formula & space group & method & crystal density [g/cm3] & energy above the lowest-energy combination of other phases [meV/atom] & E_coh per atom [eV atom⁻¹] \\
\hline
ordered Mg0.75Hg0.25Po & Pmn21 & r2SCAN+rVV10 & 6.25 & 24 & 2.53 \\